First-principles data

K3Bi3ZrS8 (space group #166) | DFT-HSE06 | calculated least direct gap 2.83 eV | calculated band gap with spin-orbit coupling 1.92 eV | calculated least direct gap with spin-orbit coupling 2.27 eV
C17H12Cl5N4Re (space group P-1) | r2SCAN+rVV10 | electrons per atom (filled shells, Re 5d) 4.8 | band centre from the valence band top (filled shells, Re 5d) -3.89 eV | electrons per atom (filled shells, C 2p) 2.7 | band centre from the valence band top (filled shells, C 2p) -5.49 eV | electrons per atom (filled shells, N 2p) 3.4 | band centre from the valence band top (filled shells, N 2p) -5.56 eV